Simulation summary

* PbSiSe3 (R3m), -0.8% isotropic strain within the (0001) plane: rev-vdW-DF2 lattice constant a 3.634 Å, lattice constant c 32.92 Å, density 6.249 g/cm³, mean distance to the nearest neighbour 2.626 Å, shortest distance from Se to its first shell of neighbours 2.525 Å, longest distance from Se to its first shell of neighbours 2.769 Å